Computed values

Compound  Symmetry  System  Functional  Remark  Result
amorphous SiO2 with a surface Si-CH3 density of 4.1 nm⁻²  -  C atom (in a molecule with no bond to the surface; bonded to 3 H and N; one of 4 alike) of intact adsorbed Zr(NEtMe)4, surface coverage 0.69 nm⁻²  r2SCAN ΔSCF on r2SCAN+rVV10 geometries  not checked against measurements; one small patch, and a learned potential made the glass  C 1s core-level shift (CLS) vs. gas-phase Zr(NEtMe)4 C bonded to 3 H and N, mean of 4 alike atoms -0.71 eV; initial-state part of the C 1s shift (relative to C bonded to 3 H and N in gaseous Zr(NEtMe)4, a mean over 4 such atoms) -0.25 eV; final-state (screening) part of the C 1s shift (relative to C bonded to 3 H and N in gaseous Zr(NEtMe)4, a mean over 4 such atoms) -0.46 eV
surface-hydroxylated m-ZrO2(001) (7.5 OH_br/nm²)  -  N atom (in C9H24N3Zr; bonded to 2 C and Zr, and to Zr of the surface) of the adsorbed product of the step O-H* + Zr(NEtMe)4 → O-Zr(NEtMe)3* + HNEtMe, surface coverage 0.93 nm⁻²  r2SCAN+rVV10  the product may have lower forms  N–C bond length 1.47 Å; N–Zr bond length 2.20 Å; nitrogen–zirconium bond distance to the surface 2.57 Å; height z (z = 0 at the top heavy atom of the adsorbate-free surface) 1.4 Å
amorphous gallium-zinc oxide (1:1 Ga:Zn)  -  Zn atom (bonded to 5 O; to 4 O without the defect; 2.47 Å from the defect) at an O vacancy (charge +2; the missing O was bonded to 1 Ga and 2 Zn; nearest metals Zn at 2.5 Å, Zn at 2.5 Å, Ga at 2.8 Å, Ga at 3.1 Å and Ga at 3.4 Å)  r2SCAN  not checked against measurements; a learned potential made the glass; includes a lasting rearrangement of the glass; without the cell's charged background, about 0.2 eV higher per unit of positive charge; with the core hole its sign may differ  initial-state Zn 1s binding energy relative to the average for zinc in the defect-free film 0.07 eV; initial-state zinc 1s core-electron binding energy minus that of the same atom without the defect 0.30 eV
c-BN:O (F-43m) with O_N on 1.56% of N sites, 1.3×10²¹ cm⁻³  -  periodic dopants in charge state q = 0, undoped lattice parameters from r2SCAN, w/o SOC  LAK on r2SCAN geometries  not checked against measurements  Fermi level relative to the conduction band minimum of the undoped host at the same electron concentration with a jellium background 0.468 eV
bixbyite Y2O3  -  defect pair of an O vacancy and N substituting for O, charge 0, spin 1/2, about C1 symmetry, nucleus: Y with 5 O at 2.22 to 2.30 Å, with the most spin  PBEsol on HSE06 geometries  -  spin density integrated over the atom's Voronoi cell 0.223 electrons
gaseous WCl5(NiPr2)⁺  -  doublet, cation of: pentachloro(diisopropylamido)tungsten  ωB97X-D3(BJ)  the ion is at best metastable  maximum Cl–W–N valence angle 180 degrees
interstitial H near the interface of amorphous Al2O3 on SnO(001)  -  0.2 Å into SnO from interface 1, charge +1 configuration bonded to 1 O, charge -1 configuration bonded to 1 Sn  HSE06+D3(BJ)  one site in one model; one charge is only metastable; this method missed its lab check; includes rebonding  optical (vertical) defect level for charge 0 → -1, referenced to the valence band edge of SnO 1.14 eV; Franck-Condon shift in the final state of the 0 → -1 charge transition 1.58 eV; total mass-weighted displacement, 0/-1 10.9 amu^½ Å
the transition state of the gas-phase protolysis W(CH3O)F5 + CH3OH → W(CH3O)2F4 + HF  -  singlet path  ωB97X-D3(BJ)  -  forming H–F bond length 1.05 Å; Mayer bond order of the developing hydrogen–fluorine bond 0.65
Ge(100)-(2×1) with the dangling bond of each dimer atom saturated by H  -  gain peak (mostly the N-C stretch of CH3 bonded to N; the higher in wavenumber of 2 such) in the infrared difference spectrum (after less before, reacting groups only, field normal to the surface, 20 cm-1 line width) of the step Ge-H* + Hf(NEtMe)4 → Ge-Hf(NEtMe)3* + HNEtMe, simulation cell of 1.3 nm²  r2SCAN+rVV10  the product may have lower forms  harmonic frequency 1149 1/cm
amorphous indium-zinc oxide (5:1 In:Zn)  -  O atom (bonded to 3 In and 1 Zn; 3.60 Å from the defect) at an O vacancy (charge +2; the missing O was bonded to 4 In; nearest metals In at 2.1 Å, In at 2.4 Å, In at 2.6 Å, In at 3.1 Å and In at 3.1 Å)  r2SCAN  not checked against measurements; a learned potential made the glass; without the cell's charged background, about 0.2 eV higher per unit of positive charge; with the core hole its sign may differ  initial-state O 1s binding energy relative to the average for oxygen in the defect-free film 0.15 eV; initial-state oxygen 1s core-electron binding energy minus that of the same atom without the defect 0.00 eV
W  Im-3m, #229  ordered substitutional alloy with V occupying 1/16 of the W sites, W15V (Pm-3m), neutral cell, [100] uniaxial tension with lateral and shear stresses relaxed  r2SCAN  -  bond length d of the most stretched W–W pair at a tensile strain of 12.5% 3.579 Å; bond length d of the most stretched W–W pair at a tensile strain of 15% 3.678 Å; bond length d of the most stretched W–W pair at a tensile strain of 17.5% 3.784 Å; bond length d of the most stretched W–W pair at a tensile strain of 18.8% 3.844 Å; bond length d of the most stretched W–W pair at a tensile strain of 20% 3.896 Å
ZnS  F-43m, #216  interstitial copper at an intrinsic stacking fault on the (111) plane, defect charge of +1  PBEsol on r2SCAN geometries  not checked against measurements  minimum segregation energy over sites in the planar fault, for the side of the polar fault on which the defect has the lower energy, negative if bound to the fault 0.123 eV; minimum segregation energy over sites near the planar fault, for the side of the polar fault on which the defect has the lower energy, negative if bound to the fault -0.002 eV